DFT results

r2SCAN + T-matrix and Boltzmann transport predicts that substitutional N (N_C) in carbon (space group Fd-3m) (neutral, 1 unpaired electron, 1e20 defects/cm³) (remark: this method missed its lab check; leaves out scattering by the defect's spin or reorientation) has a lattice contribution to thermal conductivity at 300 K including boundary scattering with Lb = 20 nm of 69.1 W/m-K, a lattice contribution to thermal conductivity at 300 K including boundary scattering with Lb = 100 nm of 218 W/m-K and a lattice contribution to thermal conductivity at 300 K including boundary scattering with Lb = 1000 nm of 557 W/m-K. DFT-PBEsol gives wurtzite BeO with 41.7% Zn on the cation sublattice (stress-free, one quasi-random Be28Zn20O48 cell) (remark: not checked against measurements) a c-axis longitudinal acoustic velocity with piezoelectric stiffening of 8.45 km s⁻¹. DFT-r2SCAN predicts that a B interstitial defect (B_i) in iridium (space group Fm-3m) (most stable site, B next to 6 Ir) (remark: rough, from a coarse k-mesh) has a relaxation volume of 9.2 Å³. ωB97M-V//r2SCAN+rVV10 gives MoO2Cl2 adsorbed on a full inhibitor layer of trimethoxy(phenyl)silane (bound by SiPh(OMe)3 + H* → SiC8H11O2* + CH4O; 2.1 per nm²) on a-SiO2 (4.1 OH/nm²) (1.45 nm² cell) (remark: not checked against measurements; one patch of a glass that a learned potential made; the slab has a lower form) an adsorption energy for molecular (undissociated) adsorption, negative if favourable of -0.80 eV. DFT-HSE06 predicts that tetragonal (P42/nmc) HfO2 with Gd on 6.25% of the cation sites, Si on 3.12% of the cation sites and compensating vacancies on 1.56% of the O sites (stress-free, one quasi-random Hf29Gd2SiO63 cell) (remark: the same calculation in r2SCAN+rVV10 missed its lab check; the tetragonal cell is distorted, and is tetragonal only on average; the cell is held, and may deform if free) has an average clamped static dielectric constant of 29.2, an ε_min^S (static, smallest principal value) of 21.5, an intermediate principal low-frequency dielectric constant at constant strain, ionic plus electronic of 29.9 and a highest principal static relative permittivity at constant strain of 36.2. DFT-r2SCAN predicts that self-trapped holes (a peroxide at charge +2) in amorphous Ga-Zn oxide (Ga:Zn = 5:1) (on atoms within a few Å of an O site at the top of the valence band, originally bonded to Ga at 1.86 Å, Zn at 1.96 Å, Zn at 1.97 Å, Ga at 2.14 Å, Fermi level at the conduction band minimum, against the perfect film) (remark: a learned potential made the glass; not checked against measurements, and a related check on crystals missed; one site in one model; the holes would rather be in the valence band) has a formation energy at charge +2 of 4.42 eV. DFT-PBEsol predicts that a 6-atom Ag cluster on monolayer WS2 (unreacted with the surface) (remark: the same calculation in r2SCAN+rVV10 missed its lab check; the flat form isn't level) has an energy of the heaped or upright form less the flat-lying form of -0.25 eV. r2SCAN+rVV10 predicts that the reaction Si-O + H2 → Si-H + H-O of one molecule with one Si-O bond in methylated silica glass (SiCOH) with three Si atoms per methyl group (simulation cell Si30C10O55H30) (at one 1.62 Å bond picked for a low transition state, with the attacked Si bonded to 4 O, and the leaving O to 2 Si at an angle of 122° to the bond, in the product) (remark: the glass is a bond-switching model) has a distance between the attacked Si and the leaving O of 3.16 Å, a Si–H distance (attacked atom to the molecule's attacking atom) of 1.46 Å, a distance between the attacking H of the molecule and the transferred H of 2.49 Å and a distance between the leaving-group oxygen and the transferring hydrogen of 0.97 Å.